{"compound": "borosilicate glass with four B to 15 Si (modelled as Si30B8O72)", "system": "one He atom, at one cell's bottleneck, in a ring of 8 Si, 3 B and 11 O atoms, centred 1.99 Å from the nearest atom of the undisturbed glass, closest contact He to O 2.34 Å", "method": "r2SCAN+rVV10", "remark": "the glass is a bond-switching model", "hopping distance for the barrier crossing [Å]": 4.1, "maximum net host-atom displacement Δr_max for the jump [Å]": 0.1, "single-hop migration barrier from the shallower site (coarser settings) [eV]": 0.17, "single-jump Ea from the more stable side (coarser settings) [eV]": 0.26}